DFT results

glassy InGaZnO4, O atom (bonded to 1 Ga and 3 Zn; 2.26 Å from the defect) at an O vacancy holding two H (charge +2; as one H on metal and a hydroxyl; the missing O was bonded to 3 In and 1 Zn; nearest metals In at 2.0 Å, In at 2.3 Å, In at 2.4 Å, Zn at 2.4 Å and Zn at 3.0 Å) | DFT (r2SCAN) (remark: not checked against measurements; a learned potential made the glass; without the cell's charged background, about 0.2 eV higher per unit of positive charge; with the core hole its sign may differ) | O 1s BE shift (initial state only) vs. mean O BE of the defect-free film 0.59 eV | O 1s BE shift (initial state only, same atom, defective minus pristine) 0.25 eV